Computed values

non-crystalline In–Ga–Zn oxide with [In]:[Ga]:[Zn] = 4:1:1, In atom (with a share of the trapped electrons; neighbours O at 2.12, 2.14, 2.23 and 2.33 Å; nearest metal Zn at 2.57 Å; 2.33 Å from the defect) at interstitial H (charge -1; as a hydroxyl; nearest metals In at 2.3 Å, Zn at 2.4 Å, In at 2.6 Å, In at 2.7 Å and In at 3.4 Å)
functional: r2SCAN
remark: a learned potential made the glass; it may ionize in a larger cell; metals trap two of the electrons, and in HSE06 such forms are almost never as stable as charge +1; includes a lasting rearrangement of the glass
n_s(defect) − n_s(no defect) within the same atom's sphere: 0.16

clean Ru(0001) surface, surface Ru atom (bonded to 9 Ru, and to C of the adsorbate; 0.1 Å above the adsorbate-free surface's top heavy atom; one of 2 alike) beside reacted GaEt3 (split into C2H5Ga (on Ru) and 2 × C2H5 (on Ru)), surface concentration Γ = 0.99 nm⁻²
functional: r²SCAN on r²SCAN+rVV10 geometries
remark: other products may be lower
initial-state Bader charge of Ru (no core hole): 0.11 e
Bader charge of Ru with the core hole (hole charge included): -0.20 e

interstitially segregated B at the Σ3 (111)[1-10] STGB in bcc Mo, one boron atom for every 0.17 nm² of grain boundary, elongated normal to it at 0 K with transverse dimensions constrained, 30-site bicrystal of least width 4.5 Å, boundaries separated by 14 Å, strain based on the clean bicrystal's length, positive values tensile
functional: r2SCAN
remark: not fully relaxed
normal component of stress at 20.25% extension: 24.3 GPa
normal component of stress at 21% extension: 23.4 GPa

fcc Al(111) / Al-terminated θ-CuAl2(110) junction, listed bottom to top, 3:1 surface-cell match, strain ≤ 1%, close-packed rows parallel
functional: PBEsol + Landauer transport
remark: the same calculation in r2SCAN missed its lab check on sharp joins of pure metals; an idealized interface
areal resistance: 0.565 fΩ m²
mean electron reflectance for upward incidence from the lower Al: 53.2 %
mean R for electrons entering the interface from the upper CuAl2: 25.3 %
Landauer conductance divided by cross-sectional area: 0.6956 ×10¹⁵ S/m²

GaN (space group P63mc), wurtzite structure, in shear on (10-11) along [-12-10], other stresses relaxed
functional: r2SCAN
interatomic distance of the most elongated Ga-N neighbor pair at 17.5% applied shear strain: 2.007 Å
interatomic distance of the most elongated Ga-N neighbor pair at 21% applied shear strain: 2.022 Å
interatomic distance of the most elongated Ga-N neighbor pair at 24.5% applied shear strain: 2.041 Å
interatomic distance of the most elongated Ga-N neighbor pair at 28% applied shear strain: 2.062 Å
interatomic distance of the most elongated Ga-N neighbor pair at 31.5% applied shear strain: 2.080 Å
interatomic distance of the most elongated Ga-N neighbor pair at 33.2% applied shear strain: 2.090 Å

β-Ga2O3 (C2/m) with Hf on 8.33% of the Ga sites (3.2×10²¹ cm⁻³), periodic array of neutral dopants, site beside 6 O, at the undoped r2SCAN lattice, no spin-orbit coupling
functional: TASK on r²SCAN geometries
remark: not checked against measurements
mean E − E_VBM of the Hf d level in the CB: 6.94 eV
E_bottom(Hf d level in CB) − E_V: 6.50 eV
Hf d-level top in the CB (relative to VBM): 7.53 eV
filling factor of the Hf d level inside the conduction band (CB): 0.0 %
Hf character of the Hf d level in the conduction band: 61 %

amorphous In-Ga-Zn oxide (In:Ga:Zn = 2:1:1), O atom (bonded to 2 In and 1 Ga; 3.61 Å from the defect) at interstitial H (charge +1; as a hydroxyl; nearest metals In at 2.6 Å, In at 2.8 Å, Ga at 2.8 Å, In at 2.9 Å and Ga at 3.1 Å)
functional: r2SCAN
remark: not checked against measurements; a learned potential made the glass; without the cell's charged background, about 0.2 eV higher per unit of positive charge; with the core hole its sign may differ
initial-state O 1s binding energy relative to the average for oxygen in the defect-free film: -0.06 eV
initial-state ΔBE(O 1s) vs. the same atom without the defect: 0.18 eV

Cu2O(100) with 5.6 bridging OH per nm² (a model of copper's native oxide), carrying the product of Ru(EtCp)2 → C14H17Ru* + H* (by C-H scission, and then H2O leaves to the gas, taking the surface's OH with it), reaction Ru(EtCp)(C7H8)* + H2 → RuH(C7H8)* + EtCpH, A = 1.43 nm² per cell
functional: HSE06-D3(BJ)//r²SCAN+rVV10
remark: not checked against measurements; the precursor's own reaction is doubtful; the reference surface relaxed to a lower form; the surface rearranged as it relaxed
activation energy E_a referenced to the adsorbed state: 1.95 eV
TS energy relative to separated reactants: 1.82 eV
reaction energy to the adsorbed products, relative to the separated reactants: 1.69 eV
E(separated products) − E(separated reactants): 2.79 eV
by-product desorption energy: 1.10 eV

amorphous MoO3 with 4.1 OH per nm² (a model of molybdenum's native oxide), tricarbonyl(trimethylenemethane)ruthenium adsorbed on a full inhibitor layer of (dimethylamino)trimethylsilane (bound by SiMe3(NMe2) + H* → SiC3H9* + C2H7N; 2.7 per nm²), 1.46 nm² cell
functional: optB88-vdW//r²SCAN+rVV10
remark: not checked against measurements; one patch of a glass that a learned potential made
molecular adsorption energy, E(surface + molecule) − E(surface) − E(molecule): -0.69 eV

low-density amorphous InGaZnO4 (5.53 g/cm³), O atom (bonded to 2 In and 1 Ga; 3.16 Å from the defect) at interstitial H (charge -1; as a hydroxyl; nearest metals Zn at 2.3 Å, In at 2.5 Å, In at 2.6 Å, In at 3.0 Å and Ga at 3.5 Å)
functional: r2SCAN
remark: not checked against measurements; a learned potential made the glass; metals trap two of the electrons, and in HSE06 such forms are almost never as stable as charge +1; includes a lasting rearrangement of the glass; without the cell's charged background, about 0.2 eV higher per unit of positive charge; with the core hole its sign may differ
initial-state O 1s binding energy relative to the average for oxygen in the defect-free film: -0.63 eV
initial-state ΔBE(O 1s) vs. the same atom without the defect: -0.38 eV

2H-WSe2, vacancy–Cl defect pair (V_Se–Cl_Se), 2H polytype, at the measured lattice, charge -1, atom: Cl with 3 W at 2.43 to 2.45 Å, part of the defect
functional: r²SCAN ΔSCF
remark: such values missed their lab check, which had only other elements
Cl 2p XPS chemical shift vs. Cl on the Se site (q = +1): -1.01 eV
Cl 2p BE shift due to initial-state effects, relative to the Cl-on-Se defect at q = +1: -0.99 eV
final-state component of the Cl 2p CLS (vs. Cl_Se with q = +1): -0.02 eV

trisilylamine adsorbed on bare Si0.5Ge0.5(100), with buckled dimers (p(2×2)), intact molecule, surface coverage 0.82 nm^-2
functional: HSE06-D3//r²SCAN+rVV10
remark: the same calculation in r2SCAN+rVV10 missed its lab check; one random arrangement of the alloy; at best metastable, as a reacted form is lower in r2SCAN+rVV10
adsorption energy, defined as E(adsorbate/surface) − E(surface) − E(free adsorbate): -1.40 eV

Si, substitutional Sb (Sb_Si), charge state +1, free-carrier scattering neglected, defect concentration 1 × 10²⁰ cm⁻³, T = 300 K, RTA
functional: PBEsol (partly with r²SCAN force constants) + T-matrix and Boltzmann transport
remark: the same calculation in r2SCAN missed its lab check on dopants that give free carriers
50% accumulation frequency of the lattice thermal conductivity: 1.5 THz
phonon MFP at 50% thermal conductivity accumulation: 820 nm

SiO2 with an amorphous structure, one Xe atom, diffusion bottleneck of a single cell, in an Si7O7 ring, centered 2.19 Å from the closest atom of the guest-free glass, closest contact d(Xe–O) = 2.71 Å
functional: r²SCAN on r²SCAN+rVV10 geometries
remark: not checked against measurements; a learned potential made the glass
activation energy for permeation, from the gas phase to the top of the easiest path through the glass: 3.06 eV
diffusion activation energy E_D (maximum along the most favourable pathway through the glass, measured from the most stable site): 2.72 eV

rock salt Al0.67Sc0.33N with compensating vacancies on 2.08% of the cation sites and compensating vacancies on 2.08% of the N sites, 0 GPa, Al31Sc16N47 quasirandom supercell, single configuration
functional: PBEsol
remark: the same calculation in r2SCAN+rVV10 missed its lab check
energy relative to the wurtzite phase: -6.7 meV per formula unit

isolated neutral Ge–W atom pair, pair energy minus the sum of the isolated-atom energies, lowest state found
functional: scalar-relativistic ωB97M-V
remark: not checked against measurements
E_int at R = 0.35 Å: 8194.7 eV
E_int at R = 0.4 Å: 5551.6 eV
E_int at R = 0.45 Å: 3897.4 eV
E_int at R = 0.5 Å: 2802.8 eV
E_int at R = 0.6 Å: 1480.5 eV
E_int at R = 0.7 Å: 809.3 eV

H added to a Zn vacancy near the interface of amorphous Al2O3 on amorphous InGaZn4O7, depth in a-InGaZn4O7 = 2.4 Å, relative to interface 1
functional: TASK
remark: one site in one model; shallow levels aren't counted
stable charge state q for any E_F in the a-InGaZn4O7 gap: -1 e

ZrCl4···SiH3N(CH3)2 reactant complex on the gas-phase ligand-exchange pathway to Zr(N(CH3)2)Cl3 + SiH3Cl, S = 0
functional: ωB97X-D3(BJ)
distance between the Si and Cl atoms that become bonded in the reaction: 3.24 Å
Mayer bond order of the Si–Cl bond formed in the reaction: 0.04

Zr2Al (space group I4/mcm), monocrystalline with (111) top facet, current flow in the plane of that facet and normal to [10-1], zero surface specularity
functional: r²SCAN + a Boltzmann size-effect model
remark: not checked against measurements; its bulk resistivity comes from a calculation that missed its lab check
thin-film resistivity at 295 K and 5 nm thickness: 63.3 μΩ·cm
thin-film resistivity at 295 K and 10 nm thickness: 55.6 μΩ·cm
thin-film resistivity at 295 K and 20 nm thickness: 52.0 μΩ·cm

gas-phase dissociative ionization e⁻ + Mo(EtCp)(CO)2 → Mo(EtCp)(CO) + CO⁺ + 2 e⁻
functional: r²SCAN-D4//ωB97X-D3(BJ)
remark: not checked against measurements
thermodynamic energy threshold E_thr at 0 K: 16.21 eV

oxygen vacancy near the a-Al2O3/a-InGaZnO4 interface, 3.2 Å deep in the a-Al2O3 layer measured from interface 1, bonded to 4 Al
functional: HSE06
remark: one site in one model; shallow levels aren't counted; the defect moves or rebonds away from this site; a lower structure may be missing
stable charge state q for any E_F in the a-InGaZnO4 gap: 2 e

gas-phase DEA reaction NiOCl + e⁻ → NiCl + O⁻
functional: CCSD(T)//ωB97X-D3(BJ)
remark: not checked against measurements; some of this molecule's thresholds have a large triples correction
thermodynamic energy threshold E_thr at 0 K: 2.43 eV

SiBrN(CH3)2* → N(CH3)2* + SiBr* on the Si-terminated TiSi(210) surface (b < c < a)
functional: r²SCAN+rVV10//rev-vdW-DF2
remark: the same calculation in rev-vdW-DF2 missed its lab check
activation energy from the adsorbed reactant: 1.09 eV

AlN, H–B defect pair (H_i–B_Al), q = -1
functional: r2SCAN
remark: such values missed their lab check
N 1s core-electron binding energy shift ΔCEBE referenced to defect-free bulk (initial-state model, mean of 2 atoms at a distance of 5.6 Å from the defect centre): -0.53 eV